Calculated properties

PBE0-D3(BJ)/SMD//B3LYP-D4 run on the aqueous cleavage of the In-N bond of InCl2(H2O)-NH2 (a cluster model of InN) by water, 3 further explicit waters, in pure water, hydrolysis (remark: this method missed its lab check; includes the metal's uptake of water; the metal may hold too few waters) finished: reactant-complex free energy at 25 °C, referenced to the free reactants = -2.3 kJ/mol, transition-state Gibbs energy with respect to the separated reactants (In–N scission, 25 °C) = 49.1 kJ/mol, ΔG of the product complex vs. separated reactants (25 °C) = 12.5 kJ/mol
PBEsol on r2SCAN+rVV10 geometries run on Sn-doped CaTiO3 perovskite (5 Sn replacing Ti per 8 f.u.), single quasirandom supercell with P1 symmetry at zero stress, pseudocubic axes a, b, c from shortest to longest (remark: not checked against measurements) finished: average tin Born charge along a = 4.32 e, average Z*_bb(Sn) = 4.71 e, average Born effective charge of Sn along the c axis = 4.36 e, average oxygen Born charge along a = -2.46 e, average Z*_bb(O) = -2.49 e, average Born effective charge of O along the c axis = -2.47 e
scalar-relativistic MP2 run on pair of neutral Nb and W atoms in vacuum, b = 0 trajectory on the lowest electronic state found, as a function of relative translational energy (remark: not checked against measurements; lacks spin-orbit coupling, which matters here; far from CCSD(T), as second order isn't enough) finished: turning-point distance for a collision energy of 1 eV = 1.568 Å, turning-point distance for a collision energy of 3 eV = 1.541 Å, turning-point distance for a collision energy of 10 eV = 1.469 Å, turning-point distance for a collision energy of 30 eV = 1.341 Å
r2SCAN+rVV10 run on perovskite modification of SrTiO3, (111)-oriented film, in-plane lattice constants fixed to those of CaRuO3, space group P-1 (remark: not checked against measurements) finished: fraction of O character at the top of the valence band = 0.97, Ti contribution to the conduction band minimum = 0.93
ωB97M-V//ωB97X-D3(BJ) run on the gas-phase dissociation RuMe(CO)2⁺ → Ru(CO)2⁺ + CH3 (remark: not checked against measurements) finished: ΔE of dissociation at 0 K = 2.38 eV
CCSD(T) with measured sublimation enthalpies and rev-vdW-DF2's formation energy of the solid run on the reaction 3 Rh(CH2CHCH2)3(g) + 4 SiH4(g) → Rh3Si4(s) + 9 CH3CHCH2(g) + 7/2 H2(g) finished: reaction enthalpy ΔH at T = 298 K = -11.88 eV
r2SCAN + transition-state theory with a kT/h prefactor run on carbon dangling bond back-bonded to three silicon atoms near the interface of SiO2 on the polar basal faces of 4H-SiC (model #3), 0.8 Å into the 4H-SiC from interface 2, the C face, (000-1), of 4H-SiC against SiO2, total charge 0, reaction: C-H → bare C + H in a nearby bond (remark: one path at one site in one model; the bonds that change differ from those named; the same calculation in HSE06 missed its lab check) finished: log10 of the zero-point-energy-corrected forward reaction frequency in Hz (s⁻¹) at 125 °C = -30.6, log10 of the zero-point-energy-corrected forward reaction frequency in Hz (s⁻¹) at 400 °C = -12.6, log10(k_rev/s⁻¹) with zero-point energy correction at 125 °C = 10.2, log10(k_rev/s⁻¹) with zero-point energy correction at 400 °C = 11.6
HSE06 on r2SCAN geometries run on a-InGaZnO4, Ga atom (bonded to 4 O; 2.65 Å from the defect) at an O vacancy (charge 0; the missing O was bonded to 1 In, 1 Ga and 2 Zn; nearest metals In at 1.7 Å, Zn at 1.9 Å, Zn at 2.1 Å, Ga at 2.6 Å and In at 3.3 Å) (remark: such values missed their lab check; a learned potential made the glass; the sign means little, as η is near 1) finished: C_Q(⁷¹Ga) = 23.5 MHz